{"compound": "HfGeSi2O8", "space_group": "No. 143", "system": "-1.6% isotropic strain within the (0001) plane", "method": "DFT-r2SCAN", "electron effective mass [m_e]": 0.61}
{"compound": "In2ZrI6", "space_group": "No. 162", "system": "under an applied pressure of 3 GPa", "method": "HSEsol", "theoretical band gap [eV]": 0.56}
{"compound": "calcium titanium trioxide", "space_group": "No. 38", "method": "DFT-HSE06", "electron effective mass [m_e]": 0.73}
{"compound": "ordered Ba0.5Sr0.5SnSe2", "space_group": "No. 10", "method": "GLLB-SC", "remark": "doubtful", "hole mass (harmonic mean over directions) [m_e]": 0.376}
{"compound": "HfAuNi4", "space_group": "No. 216", "method": "DFT-HSE06", "density of states within about 0.2 eV of the Fermi level [states/eV per atom]": 0.362}
{"compound": "ordered ZrSe1.2Te0.8", "space_group": "No. 164", "method": "rVV10", "volume [Å³/atom]": 28.1}
{"compound": "Sc2FeGe4Sn2", "space_group": "I4/mmm", "method": "DFT-PBEsol", "remark": "without LO-TO splitting", "highest zone-center phonon [cm-1]": 257}
{"compound": "ReFe5Ni", "space_group": "No. 160", "method": "PBEsol+DMFT", "largest lasting moment of a d shell in the paramagnet [μB]": 1.698, "largest instantaneous moment of a d shell [μB]": 2.357, "mass enhancement of the quasiparticles": 2.838}
{"compound": "Rb3NbSe2Te2", "space_group": "No. 42", "method": "DFT-PBEsol", "electron effective mass [m_e]": 0.93}
{"compound": "beta-NbPt3", "system": "under an applied pressure of 15 GPa", "method": "DFT (LDA)", "theoretical band gap [eV]": 0.00}
{"compound": "CuNi2In", "space_group": "No. 119", "system": "at the lattice parameters of PtNi2In", "method": "rMS-RPBEl", "magnetic moment [μB/atom]": 0.00}
{"compound": "Mg3La3Pt2Pd", "space_group": "No. 189", "system": "+1% isotropic strain within the (0001) plane", "method": "HSEsol", "theoretical band gap [eV]": 0.00}